r²SCAN+rVV10 run on tetragonal KAgSe (space group P4/nmm) finished: electron effective mass = 0.20 electron masses
r²SCAN run on orthorhombic bismuth metasilicate (Bi₂SiO₅) (space group Cmcm) finished: electron effective mass = 0.57 electron masses
r²SCAN+rVV10 run on orthorhombic W₂SBr₂ (space group Cmcm) finished: electron effective mass = 1.26 electron masses
r²SCAN+rVV10 run on YScAu2Sn2 (space group P-4m2) finished: electron effective mass = 0.45 electron masses
r²SCAN+rVV10 run on monoclinic V₃OBr₆ (space group C2/m) finished: electron effective mass = 32.15 electron masses
r²SCAN run on nordenskiöldine (CaSn(BO₃)₂) finished: electron effective mass = 0.72 electron masses
r²SCAN+rVV10 run on orthorhombic LiCaSb (space group Pnma) finished: electron effective mass = 0.48 electron masses
r²SCAN run on spinel zinc gallate (space group Fd3̄m) finished: electron effective mass = 0.27 electron masses